formula & system & method & remark & quadrupole coupling C_Q of ⁶⁷Zn [MHz] \\
\hline
low-density amorphous InGaZnO$_{4}$ (5.24 g/cm³) & Zn atom (bonded to 4 O; 3.58 Å from the defect) at an O vacancy holding one H (charge +1; as H on metal; the missing O was bonded to 1 In, 1 Ga and 1 Zn; nearest metals Ga at 1.5 Å, Zn at 2.4 Å, In at 3.3 Å, Zn at 3.4 Å and Zn at 3.4 Å) & HSE06 on r²SCAN geometries & such values missed their lab check; a learned potential made the glass & -19.8 \\